Computed values

Task: estimate the DFT-r2SCAN result for the Re-N pair (Re_W–N_Se) in 2H-tungsten diselenide [P6_3/mmc] (2H polytype, at the measured lattice, charge 0, Cs symmetry, local vibrational mode: the 3rd highest of 4, mainly a stretch of Re-N).
Answer: isotope shift of the harmonic wavenumber (¹⁵N in place of ¹⁴N at the defect's N) -18.0 cm-1